Simulation summary

1. orthorhombic CsMgZn3P3 (Pmm2): r²SCAN electron effective mass 0.28 m0
2. monoclinic NbOICl2 (C2): r2SCAN+rVV10 electron effective mass 6.90 m0
3. trigonal TlAgBaF6 (P312): r²SCAN electron effective mass 0.77 m0
4. monoclinic K2LaAcO4 (P2/m): r²SCAN electron effective mass 0.63 m0
5. cubic K2LaReO6 (Fm-3m): r²SCAN electron effective mass 0.75 m0
6. CuPdCl4 (P-1): r2SCAN+rVV10 electron effective mass 4.10 m0
7. monoclinic RbSnF5 (C2/c): r²SCAN electron effective mass 0.82 m0
8. monoclinic Sr2InRhO6 (P21/c): r²SCAN electron effective mass 4.50 m0
9. V4S9Br4 (P4/nmm): r2SCAN+rVV10 electron effective mass 5.50 m0
10. monoclinic C6H18Cl2N6Pt (P21/c): r2SCAN+rVV10 electron effective mass 14.00 m0
11. Rb2FeCl4 (I4/mmm): r2SCAN+U+rVV10 electron effective mass 3.60 m0
12. monoclinic KMnNpTe3 (P21/m): r2SCAN+rVV10 electron effective mass 3.10 m0
13. orthorhombic TlLaZnSe3 (Cmcm): r2SCAN+rVV10 electron effective mass 0.40 m0
14. tetragonal Dy4Si2O7S3 (I41/amd): r²SCAN electron effective mass 1.50 m0
15. Rb2MnTeO6 (P-31c): r2SCAN+U electron effective mass 12.00 m0
16. BiScO3 (R-3): r²SCAN electron effective mass 0.87 m0
17. TlVSbI6 (P312): r2SCAN+U+rVV10 electron effective mass 0.78 m0
18. triclinic CrVO3 (P1): r2SCAN+U electron effective mass 4.60 m0
19. monoclinic CsRbSiSeS2 (C2/m): r2SCAN+rVV10 electron effective mass 1.30 m0
20. CaScF5 (C2/c): r²SCAN electron effective mass 14.00 m0
21. rhombohedral Ba2CmSbO6 (R-3): r²SCAN electron effective mass 0.44 m0
22. tetragonal AlOF (P41212): r²SCAN electron effective mass 0.46 m0
23. monoclinic Si2Se3S (Cm): r2SCAN+rVV10 electron effective mass 0.78 m0
24. monoclinic PbCdGeO5 (C2/c): r²SCAN electron effective mass 0.24 m0